Simulation summary

Compound & Symmetry & Case & Theory & Strain normal to the (0001) plane [%] \\
\hline
SbFeO3 & R3c & +0.5% biaxial strain in the (0001) plane & PBEsol & -0.131 \\
SnGeTe$_{2}$ & R$\bar{3}$m & -0.8% (0001) biaxial strain & r2SCAN & 0.676 \\